Simulation summary

Ta4Mn3Fe (space group Pmmm) by r2SCAN → states at Fermi level with spin-orbit coupling 0.48 per eV per atom, cohesive energy with spin-orbit coupling 5.65 eV/atom
Hf6InN (space group R-3, rhombohedral) by r2SCAN → states at Fermi level with spin-orbit coupling 0.75 per eV per atom
Ti2PtAl (space group F-43m) by r2SCAN → states at Fermi level with spin-orbit coupling 0.13 per eV per atom, cohesive energy with spin-orbit coupling 5.31 eV/atom
Rh2Pd3Pt3 (space group Immm) by r2SCAN → states at Fermi level with spin-orbit coupling 1.14 per eV per atom
Pt11In5 (space group P2/m) by r2SCAN → states at Fermi level with spin-orbit coupling 0.41 per eV per atom
MgZr3PdPt2Al2 (space group Amm2) by r2SCAN → states at Fermi level with spin-orbit coupling 0.53 per eV per atom
Co6Nb3Ta4 (space group R-3m, rhombohedral) by r2SCAN → states at Fermi level with spin-orbit coupling 0.93 per eV per atom, cohesive energy with spin-orbit coupling 6.03 eV/atom
AgAuZr (space group Imm2, orthorhombic) by r2SCAN → states at Fermi level with spin-orbit coupling 0.50 per eV per atom
IrPt2Au (space group R-3m) by r2SCAN → states at Fermi level with spin-orbit coupling 0.93 per eV per atom
YHf2Co9 (space group R-3m) by r2SCAN → states at Fermi level with spin-orbit coupling 1.11 per eV per atom, cohesive energy with spin-orbit coupling 4.99 eV/atom
BIrRh (space group Fdd2, orthorhombic) by r2SCAN → states at Fermi level with spin-orbit coupling 0.94 per eV per atom, cohesive energy with spin-orbit coupling 6.19 eV/atom
Ga4IrPt3Sr2 (space group P-4m2, tetragonal) by r2SCAN → states at Fermi level with spin-orbit coupling 0.38 per eV per atom